DFT results

Pd₂Nb, slab model of the (110) surface, about 9 Å thick, with Hf for the outermost Nb; hybrid DFT (HSE06); electron work function 4.16 eV
Sn₂Pd₉Pt in P4/mmm, No. 123, Sn-site Sb (Sb_Sn), 1 in 8; MACE-MPA-0 (machine-learned potential); substitution energy 0.32 eV
CdZn3Te4 in P1; r²SCAN50; computed largest energy gap near the Fermi level 4.478 eV; computed gap between the highest occupied and lowest unoccupied levels 4.478 eV
PdNb₂Zr₂ (101) in I4/mmm, No. 139, 13.1 Å film; DFT (r2SCAN); computed VBM–CBM gap 0.00 eV